Computed values

Crystal  Symmetry  Theory  Heat of formation [eV atom⁻¹]
Mo2SeTe3  No. 31  rev-vdW-DF2  -0.3